With r²SCAN, we obtain for a (001) slab of AcHf2N3 in Immm a surface energy of 1.21 J/m².

Calculations on a (10-11) slab of Sc3SbN2 in P63/mmc with r2SCAN+rVV10 yield a surface energy of 1.47 J/m².